First-principles data

| compound | case | method | remark | result |
|---|---|---|---|---|
| overlayer of NH2 on Si-terminated TiSi(210) (b < c < a setting) | 0.97 nm² cell | rev-vdW-DF2 | lies above a mixture of thinner and denser layers in rev-vdW-DF2 | φ (coverage 10.3 nm⁻²) 2.62 eV; layer-averaged Bader charge of the adsorbates at a surface density of 10.3 nm⁻² -0.69 e |
| clean Pt(111) surface | HfCl4 adsorbed on a full inhibitor layer of trimethoxy(propyl)silane (bound by Si(nPr)(OMe)3 → SiC6H15O3* + ½ H2; 1.8 per nm²), less one molecule per cell,, 1.67 nm² cell | r2SCAN+rVV10 | not checked against measurements | E_ads of the molecule (negative = bound) -2.64 eV |
| Si dangling bond (Si₂Ge back-bonds) near the interface of HfO2/SiO2 with Si0.75Ge0.25(001) strained to the Si lattice | 0.4 Å into the Si0.75Ge0.25 from interface 1, the upper (001) face of Si0.75Ge0.25 against SiO2, total charge 0, reaction: among the atoms of Si• + HF, a step that breaks Ge-Si, Hf-F and O-H and forms Si-F and Si-H | r2SCAN+rVV10 | one path at one site in one model; a more direct path may be much lower; not checked against measurements | ΔE‡ (forward) 2.88 eV; activation energy for the reverse reaction, E_a,r 2.07 eV |
| BuSH adsorbed on bare Ru(0001) | coverage 0.99 per nm², intact | r2SCAN+rVV10 | at best metastable, as a reacted form is lower in r2SCAN+rVV10 | minimum S-Ru distance between adsorbate S and surface Ru 2.30 angstrom; maximum adsorption-induced S–C bond length change 0.029 angstrom; maximum adsorption-induced S–H bond length change 0.018 angstrom |